Calculated properties

Task: estimate the scalar-relativistic LDA result for a pair of neutral Ga and Tl atoms in vacuum (lowest-lying state found, measured from the free-atom dissociation limit) (remark: not checked against measurements).
Answer: interaction energy (0.8 Å apart) 533.7 eV, interaction energy (0.9 Å apart) 331.1 eV and interaction energy (1 Å apart) 208.4 eV

Q: What does scalar-relativistic LDA give for a pair of neutral Ne and Pt atoms in vacuum (lowest-lying state found, measured from the free-atom dissociation limit) (remark: not checked against measurements)?
A: The interaction energy (0.25 Å apart) is 7460.8 eV, the interaction energy (0.3 Å apart) is 4770.1 eV, the interaction energy (0.35 Å apart) is 3190.8 eV, the interaction energy (0.4 Å apart) is 2222.2 eV, the interaction energy (0.45 Å apart) is 1591.1 eV and the interaction energy (0.5 Å apart) is 1156.6 eV.

Q: What does scalar-relativistic MP2 give for an isolated pair of neutral H and O atoms (lowest electronic state found, relative to the separate atoms) (remark: not checked against measurements)?
A: The interaction energy (0.6 Å apart) is 4.704 eV, the interaction energy (0.7 Å apart) is -0.936 eV and the interaction energy (0.8 Å apart) is -3.469 eV.

Q: What does scalar-relativistic MP2 give for a pair of neutral Mn and Ir atoms in vacuum (lowest-lying state found, measured from the free-atom dissociation limit) (remark: not checked against measurements)?
A: The interaction energy (0.3 Å apart) is 10570.8 eV and the interaction energy (0.35 Å apart) is 7016.7 eV.

Q: What does scalar-relativistic PBE0 give for a pair of neutral Mo and Ir atoms in vacuum (lowest-lying state found, measured from the free-atom dissociation limit) (remark: not checked against measurements)?
A: The interaction energy (0.35 Å apart) is 10785.2 eV, the interaction energy (0.4 Å apart) is 7400.0 eV, the interaction energy (0.45 Å apart) is 5156.0 eV, the interaction energy (0.5 Å apart) is 3644.6 eV, the interaction energy (0.6 Å apart) is 1961.6 eV and the interaction energy (0.7 Å apart) is 1129.4 eV.

Q: What does scalar-relativistic ωB97M-V give for an isolated pair of neutral Ge and Se atoms (lowest electronic state found, relative to the separate atoms) (remark: not checked against measurements)?
A: The interaction energy (1.2 Å apart) is 45.61 eV, the interaction energy (1.3 Å apart) is 27.87 eV, the interaction energy (1.4 Å apart) is 15.97 eV, the interaction energy (1.5 Å apart) is 7.995 eV, the interaction energy (1.6 Å apart) is 2.710 eV and the interaction energy (1.8 Å apart) is -2.837 eV.

Task: estimate the scalar-relativistic CCSD(T) result for a pair of neutral C and Zr atoms in vacuum (lowest-lying state found, measured from the free-atom dissociation limit) (remark: not checked against measurements).
Answer: interaction energy (0.125 Å apart) 11120.4 eV, interaction energy (0.15 Å apart) 8024.1 eV, interaction energy (0.2 Å apart) 4683.3 eV, interaction energy (0.25 Å apart) 3039.7 eV, interaction energy (0.3 Å apart) 2035.5 eV and interaction energy (0.35 Å apart) 1394.1 eV

Q: What does scalar-relativistic r2SCAN give for an isolated pair of neutral Na and Hg atoms (lowest electronic state found, relative to the separate atoms) (remark: not checked against measurements)?
A: The interaction energy (0.6 Å apart) is 744.4 eV, the interaction energy (0.7 Å apart) is 440.1 eV, the interaction energy (0.8 Å apart) is 272.8 eV, the interaction energy (0.9 Å apart) is 174.8 eV, the interaction energy (1 Å apart) is 114.3 eV and the interaction energy (1.1 Å apart) is 75.43 eV.

Q: What does scalar-relativistic r2SCAN give for a pair of neutral Al and Ba atoms in vacuum (lowest-lying state found, measured from the free-atom dissociation limit) (remark: not checked against measurements)?
A: The interaction energy (0.6 Å apart) is 789.3 eV, the interaction energy (0.7 Å apart) is 480.5 eV, the interaction energy (0.8 Å apart) is 300.8 eV, the interaction energy (0.9 Å apart) is 198.5 eV, the interaction energy (1 Å apart) is 138.0 eV and the interaction energy (1.1 Å apart) is 99.07 eV.

Q: What does scalar-relativistic CCSD(T) give for an isolated pair of neutral Cr and Kr atoms (lowest electronic state found, relative to the separate atoms) (remark: not checked against measurements)?
A: The interaction energy (0.9 Å apart) is 193.1 eV, the interaction energy (1 Å apart) is 123.9 eV, the interaction energy (1.1 Å apart) is 81.72 eV, the interaction energy (1.2 Å apart) is 54.09 eV, the interaction energy (1.3 Å apart) is 36.42 eV and the interaction energy (1.4 Å apart) is 24.75 eV.

Q: What does scalar-relativistic r2SCAN give for an isolated pair of neutral H and Ne atoms (lowest electronic state found, relative to the separate atoms) (remark: not checked against measurements)?
A: The interaction energy (0.25 Å apart) is 168.3 eV, the interaction energy (0.3 Å apart) is 109.5 eV, the interaction energy (0.35 Å apart) is 73.18 eV, the interaction energy (0.4 Å apart) is 50.09 eV, the interaction energy (0.45 Å apart) is 35.07 eV and the interaction energy (0.5 Å apart) is 25.14 eV.

Task: estimate the scalar-relativistic LDA result for a pair of neutral Ca and Pt atoms in vacuum (lowest-lying state found, measured from the free-atom dissociation limit) (remark: not checked against measurements).
Answer: interaction energy (0.3 Å apart) 8865.3 eV, interaction energy (0.35 Å apart) 5944.7 eV, interaction energy (0.4 Å apart) 4091.2 eV, interaction energy (0.45 Å apart) 2880.8 eV, interaction energy (0.5 Å apart) 2081.2 eV and interaction energy (0.6 Å apart) 1157.5 eV